| compound | space group | theory | result |
|---|---|---|---|
| RuO₂ (110)/ML WS₂ | - | r2SCAN+rVV10 | unrelaxed work of separation 0.429 J/m²; spacing 2.37 Å; work function of the contact 5.51 eV; change of vacuum level on adding the sheet -0.186 eV |
| hexagonal NbN (101̄2)/ZnAl₂Te₄ (100) | - | r2SCAN+rVV10 | shortest distance across 2.66 Å; interface dipole -1.28 eV |
| hexagonal Co (101̄1)/CdSnAs₂ (110) | - | r2SCAN+rVV10 | shortest distance across 2.40 Å; interface dipole 0.534 eV |
| BaY₂F₈ | C2/m, no. 12 | r2SCAN meta-GGA | volume 14.0 Å³/atom |
| AuZn (100)/MgSe₂ (100), lattice match 2 | - | r2SCAN+rVV10 | shortest distance across 2.43 Å; interface dipole -0.467 eV |
| RuAl (110)/polar orthorhombic hafnia-structured HfO₂ (210) | - | r2SCAN+rVV10 with HSE06 band edges | electron barrier 2.65 eV |
| LaCrO₃ (001)/Si (110) heterojunction | - | r2SCAN+rVV10 with HSE06 band edges | valence offset (film less substrate) -2.31 eV; conduction offset (film less substrate) 0.983 eV |
| CaCl₂ (100)/BaO₂ (110) | - | r2SCAN+rVV10 | work of separation 0.359 J/m²; shortest distance across 2.15 Å; interface dipole 2.23 eV |
| Y₂C (0001)/Hf₅Si₃ (101̄1) | - | r2SCAN+rVV10 | work of separation 2.36 J/m²; shortest distance across 2.78 Å; contact potential 0.00951 eV |
| ScPt (111)/Sm₂O₂S (0001) | - | r2SCAN+rVV10 | shortest distance across 2.04 Å; interface dipole 1.52 eV |
| MgAl₂O₄ (111)/Ba₅Nb₄O₁₅ (0001) heterojunction | - | r2SCAN+rVV10 with HSE06 band edges | valence offset (film less substrate) 1.12 eV; conduction offset (film less substrate) 4.29 eV |
| CaTaB₄ | Pbam, no. 55 | r2SCAN meta-GGA | density 6.62 g/cm³; energy above competing phases 171 meV/atom; cohesive energy 6.22 eV/atom; states at Fermi level 0.31 per eV per atom |